{"formula": "MoI2* decomposition to MoI* + I* over Mo/N-terminated β-Mo2N(001)", "xc": "RPBE//rev-vdW-DF2", "remark": "the program warned about an electronic state", "transition-state energy relative to the adsorbed reactant [eV]": 0.22}
{"formula": "amorphous Si3N4 with 4.3×10¹⁴ cm⁻² NH2 and 4.3×10¹⁴ cm⁻² NH", "case": "reaction N-H* + Hf(OtBu)4 → N-Hf(OtBu)3* + tBuOH (Hf(OtBu)4 = tetrakis(tert-butoxo)hafnium) at a full inhibitor layer of butanal (bound by butanal → C4H8O*; 0.9 per nm²), A = 1.16 nm², P = 10 Pa", "xc": "transition-state theory on r2SCAN+rVV10", "remark": "not checked against measurements; an unconfirmed saddle; crowded by its periodic images; its edge-sharing tetrahedra may be unusually reactive; one patch of a glass that a learned potential made; the separated products may be too high; the slab has a lower form; with estimated vibrations", "common logarithm of the net per-site reaction rate in s⁻¹ at 150 °C, competition from other reactions ignored": 2.3, "common logarithm of the net per-site reaction rate in s⁻¹ at 250 °C, competition from other reactions ignored": 0.5, "common logarithm of the net per-site reaction rate in s⁻¹ at 350 °C, competition from other reactions ignored": -0.7}
{"formula": "cubic boron phosphide", "case": "tin incorporated on the boron sublattice, N_defect = 1e20 cm^-3, charge state +1, free-carrier scattering omitted", "xc": "HSE06 (partly with r2SCAN force constants) + T-matrix and Boltzmann transport", "remark": "the same calculation in r2SCAN missed its lab check on dopants that give free carriers; from a small supercell, whose images affect the defect strongly", "mode-averaged phonon-defect scattering rate at 1.5 THz with only the interatomic force constants (IFCs) perturbed [ns⁻¹]": 0.028, "mode-averaged phonon-defect scattering rate at 2 THz with only the interatomic force constants (IFCs) perturbed [ns⁻¹]": 0.092, "mode-averaged phonon-defect scattering rate at 3 THz with only the interatomic force constants (IFCs) perturbed [ns⁻¹]": 0.53, "mode-averaged phonon-defect scattering rate at 4 THz with only the interatomic force constants (IFCs) perturbed [ns⁻¹]": 2.1, "mode-averaged phonon-defect scattering rate at 6 THz with only the interatomic force constants (IFCs) perturbed [ns⁻¹]": 35, "mode-averaged phonon-defect scattering rate at 8 THz with only the interatomic force constants (IFCs) perturbed [ns⁻¹]": 120}
{"formula": "dititanium nitride", "sg": "P42/mnm, no. 136", "case": "Au_i diffusion", "xc": "DFT (r2SCAN)", "transition-state gold magnetic moment [μB]": 0.0, "relaxation volume ΔV_rel at the transition state [Å3]": 17.9, "minimum Au-Ti distance at the transition state [Å]": 2.32, "minimum Au-N distance at the transition state [Å]": 2.61}
{"formula": "the gas-phase dissociative electron attachment e⁻ + Ta(SiMe3)F4 → TaF4 + SiMe3⁻", "xc": "ωB97M-V//ωB97X-D3(BJ)", "remark": "not checked against measurements", "minimum energy thermochemically required for the reaction at 0 K [eV]": 1.64}
{"formula": "polar orthorhombic HfO2 (space group 29) with cation-site Sr at 3.12% and compensating O vacancies on 1.56% of the O sublattice", "case": "(001) thin film, in-plane biaxial strain 0%, one Hf31SrO63 quasirandom supercell, homogeneous ferroelectric switching along the Pbcm path in which O²⁻ penetrates the cation planes", "xc": "r2SCAN+rVV10", "remark": "not checked against measurements", "ferroelectric switching barrier [meV per formula unit]": 163.1, "relative energy of the reversed state (initial state = 0, dopants not redistributed) [meV per formula unit]": -0.1, "spontaneous polarisation along c, taken as half the switched charge [μC cm⁻²]": 65.8}
{"formula": "Pca21-phase HfO2 doped with 6.25% Gd and 6.25% Sc (cation-site basis) and containing 3.12% compensating O vacancies (O-site basis)", "case": "relaxed lattice parameters and positions (zero stress), one Hf28Gd2Sc2O62 SQS, no configurational averaging", "xc": "HSE06 on r2SCAN+rVV10 geometries", "remark": "not checked against measurements; 4f levels left out", "calculated band gap (counting any defect levels) [eV]": 5.1}
{"formula": "elementary step CH3CH2CHC* + * → CH3CHCHC* + H* on NbSi2(10-12) with Si termination", "xc": "harmonic transition-state theory on r2SCAN+rVV10//rev-vdW-DF2", "remark": "the same calculation in rev-vdW-DF2 missed its lab check on barriers", "base-10 logarithm of the forward reaction rate constant in s⁻¹ at 200 °C": 3.0, "base-10 logarithm of the forward reaction rate constant in s⁻¹ at 300 °C": 4.7, "base-10 logarithm of the forward reaction rate constant in s⁻¹ at 400 °C": 5.9, "log10 of the reverse rate constant in s⁻¹ at 300 °C, per site at unit coverages": 1.4}
{"formula": "cyclic adsorbate CH2CH2CH2CHCHCH on the Si termination of TiSi(210) (lattice constants a > c > b)", "xc": "rev-vdW-DF2", "remark": "this method missed its lab check", "formation energy referenced to gas-phase CH4 and H2 [eV]": 4.85}
{"formula": "gas-phase reaction Nb(NtBu)I3 → Nb(NtBu)I2 + I", "xc": "CCSD(T)//PBE0-D3(BJ)", "remark": "not checked against measurements", "bond-breaking enthalpy at 298 K [kJ/mol]": 308.8}
{"formula": "HfZrO4", "sg": "Pc", "case": "La on Zr's site, polar orthorhombic phase, Hf and Zr in alternate (001) planes, charge +1, spin 1, about C1 symmetry, nucleus: O with 2 Zr at 2.15 to 2.22 Å, 1 Hf at 2.23 Å and 1 O at 2.31 Å, with the most spin", "xc": "DD-PBE0 on HSE06 geometries", "remark": "a lower, rearranged state exists; the defect's images may have set the spin's place", "¹⁷O Fermi contact term [MHz]": -25.4, "electron–nuclear dipolar coupling constant T for ¹⁷O (A∥ = A_iso + 2T) [MHz]": -45.9, "¹⁷O CQ [MHz]": -9.08, "integrated spin magnetization in the atom's Voronoi volume [electrons]": 0.581}
{"formula": "bare TiN(100)", "case": "bis(ethylcyclopentadienyl)ruthenium adsorbed on a full inhibitor layer of 1,2,4-triazole (bound by triazole → C2H2N3* + ½ H2; 5.6 per nm²), 1.78 nm² cell", "xc": "optB88-vdW//r2SCAN+rVV10", "remark": "not checked against measurements", "adsorption energy of the intact molecule, negative when bound [eV]": -1.19}